According to PBEsol, the band of the Hf-S stretch of SH bonded to Hf (mixed with the torsion of SH bonded to Hf; one mode per cell) at the reacting site after the step O-HfI3* + H2S → O-HfI2(SH)* + HI (earlier: HfI4 binds at O-H and loses I as HI) on OH-terminated α-cristobalite SiO₂(101) with 4.9 single Si-OH groups per nm² (simulation cell of 1.6 nm²) (remark: such values missed their lab check in r2SCAN+rVV10; the product may have lower forms; less sure, as it couples to atoms that were held) has a harm. freq. of 331 1/cm.